Computed values

niobium silicide Nb₁₀Si₇ (space group #162), neutral Nb self-interstitial (Nbᵢ), calculated in a cell of 34 atoms; r²SCAN-L (remark: doubtful: the average over energy may be far from the value at the Fermi level itself, and can even change the other way); D(E) averaged from about 0.4 eV below to about 0.4 eV above E_F: 0.513 states/eV per atom
magnesium nickel silicide MgNiSi (space group #129); PET-OMat-S (machine-learned potential) (remark: without LO-TO splitting); ω_max(Γ): 340 cm⁻¹
hexagonal PtSn, Sn-site Zn (Zn_Sn), 1 of 24 replaced; DFT (r2SCAN); D(E) averaged from about 0.4 eV below to about 0.4 eV above E_F: 0.328 states/eV per atom
titanium aluminum vanadium carbide TiAlV₂C₄ (space group #12), (010)-oriented surface, t_film = 5.9 Å; MACE-MPA-0 (machine-learned potential); surface energy σ: 2.32 J m⁻²
calcium ruthenium carbide CaRu₂C₂ (space group #139), (100)-oriented surface, t_film = 5.7 Å; HISS+SOC; computed VBM–CBM gap: 0.00 eV
TiVFeCo intermetallic (space group #216), Ti-site Sc (Sc_Ti), 1 of 8 replaced; PBEsol+DMFT; largest screened d-shell local moment in the paramagnetic phase: 0.714 μ_B; max. d-shell μ_inst: 1.972 μ_B
Ti₃Rh₂Pt₂ intermetallic (space group #12), (001)-oriented surface, t_film = 12.6 Å; SG4; D(E) averaged from about 0.2 eV below to about 0.2 eV above E_F: 0.826 states/eV per atom
Sc4MgCdS8 (space group F-43m); DFT (LDA); computed VBM–CBM gap: 0.96 eV